Simulation summary

r2SCAN-D4//ωB97X-D3(BJ) run on the product complex of the gas-phase abstraction MoOCl3 + SiCl3 → MoOCl2 + SiCl4, triplet (remark: not checked against measurements) finished: ΔH_298 with respect to the isolated reactants = -106.8 kJ mol⁻¹
HSE06 ΔSCF on r2SCAN+rVV10 geometries run on OH-terminated β-Ga2O3(010) with 5.8 terminal and 5.8 bridging hydroxyls per nm², surface O atom (bonded to H and Ga, and to Si of the adsorbate; donating an H bond to Cl; 0.2 Å below the adsorbate-free surface's top heavy atom) beside reacted SiMe3Cl (split into C3H9Si (on O) and Cl (on Ga)), θ = 0.73 nm⁻² (remark: its lab check passed, but had no case like this; other products may be lower) finished: EB(O 1s) (adsorbate-free surface E_vac = 0, calibrated to one experimental line) = 538.20 eV, XPS chemical shift of O 1s from the substrate component = 2.45 eV
DFT-HSE06 run on an O vacancy with added F near the interface of Al2O3 on cation-terminated In0.5Ga0.5As(001), 0.1 Å into the In0.5Ga0.5As from interface 1, the upper cation-terminated (001) face of In0.5Ga0.5As against Al2O3 (remark: one site in one model; includes a wider rearrangement of the stack; not checked against measurements) finished: F binding energy (positive if bound) relative to interstitial F 4.3 Å into amorphous Al2O3, Fermi level at the VBM of In0.5Ga0.5As = 1.03 eV, Eb,F (positive if bound) w.r.t. interstitial F 4.3 Å into amorphous Al2O3 at EF = In0.5Ga0.5As mid-gap = 0.51 eV, Eb,F (positive if bound) w.r.t. interstitial F 4.3 Å into amorphous Al2O3 at EF = EC(In0.5Ga0.5As) = -0.01 eV
r2SCAN-D4//ωB97X-D3(BJ) run on the gas-phase abstraction Sc(MeCp)3 + OH → Sc(cyclo[C(CH2)CHCHCHCH])(MeCp)2 + H2O (remark: the same calculation in ωB97M-V missed its lab check on activation energies; the saddle lies below the separated products) finished: doublet TS enthalpy relative to isolated reactants (T = 298 K) = -203.1 kJ mol⁻¹
HSE06 on r2SCAN geometries run on amorphous InZnO_x (In/Zn = 1/1), In atom (bonded to 5 O; 2.09 Å from the defect) at an O vacancy (charge +2; the missing O was bonded to 1 In and 2 Zn; nearest metals Zn at 2.0 Å, In at 2.1 Å, Zn at 2.4 Å, Zn at 3.4 Å and Zn at 3.4 Å) (remark: such values missed their lab check, which had only other elements; a learned potential made the glass; includes a lasting rearrangement of the glass) finished: C_Q (e²qQ/h) of ¹¹⁵In = -216 MHz
DFT-r2SCAN run on Re at the Σ5 (001) twist grain boundary in bcc Mo, substituting for Mo 0.4 Å from the boundary plane, one solute atom per 0.99 nm² (remark: this method missed its lab check) finished: segregation energy from substitutional solution in bulk molybdenum (negative when the solute is bound) = -0.41 eV
HISS run on an O vacancy near the interface of SiO2 on the polar faces of GaN, 6.1 Å into the amorphous SiO2 from interface 1, the Ga face, (0001), of GaN against SiO2, total charge 0, reaction: Si-Si + a free H atom → Si• + H-Si, or a bridge of H (remark: one path at one site in one model; the start is hardly a minimum; not checked against measurements) finished: forward reaction barrier = 0.02 eV, reaction energy ΔEr (EFS − EIS) = -2.23 eV
HSE06+D3(BJ)//r2SCAN+rVV10 run on Ru_2 on fully CH3-terminated Si(111) (one CH3 on each top Si atom), before reaction with the surface (remark: the same calculation in r2SCAN+rVV10 missed its lab check; an atom lies within the surface; may include a change of the surface itself; the lowest form lies wholly beneath the top layer; the two forms lie at unlike depths, so it's no preference of shape; the flat form isn't level) finished: relative energy of the upright or heaped isomer with respect to the flat-lying isomer = 6.96 eV